According to rev-vdW-DF2, an ordered monolayer of the thiol C2H6S (R-SH → RS* + ½ H2, R = ethyl) on bare Cu(111) (4.55 molecules per nm², 1 per cell) (remark: not checked against measurements) has a work function of the bare surface of 5.07 eV.